Computed values

When BaPd2In (Pnma) (temperature: melting, phases: both) is calculated with ab initio molecular dynamics (r²SCAN, at a learned potential's melting point), the V_solid at the calculated melting point T_m (ab initio MD) is 25.30 Å³/atom. When Y4AuGa12 (Im-3m) is calculated with ab initio molecular dynamics (r²SCAN, at a learned potential's melting point), the V_solid at the calculated melting point T_m (ab initio MD) is 20.04 Å³/atom. We ran ab initio molecular dynamics (r²SCAN, at a learned potential's melting point) on Tb3Rh7Si4 (C2/m) and found that its V_solid at the calculated melting point T_m (ab initio MD) is 17.07 Å³/atom. When HoCd4 (Imma) is calculated with ab initio molecular dynamics (r²SCAN, at a learned potential's melting point), the V_solid at the calculated melting point T_m (ab initio MD) is 23.96 Å³/atom. When MgZr3Zn4 (I4/mmm) is calculated with ab initio molecular dynamics (r²SCAN, at a learned potential's melting point), the V_solid at the calculated melting point T_m (ab initio MD) is 18.75 Å³/atom.